Computed values

When a Ga atom (bonded to 4 O; 3.00 Å from the defect) at interstitial H (charge -1; as a hydroxyl; nearest metals Zn at 2.3 Å, Zn at 2.4 Å, Ga at 2.7 Å, Zn at 2.9 Å and Ga at 3.0 Å) in amorphous mixed oxide of indium, gallium and zinc in the atomic proportions 2:1:3 is calculated with HSE06 on r2SCAN geometries (remark: such values missed their lab check; a learned potential made the glass; it may ionize in a larger cell; metals trap two of the electrons, and in HSE06 such forms are almost never as stable as charge +1), the ⁷¹Ga QCC (C_Q) is 13.8 MHz.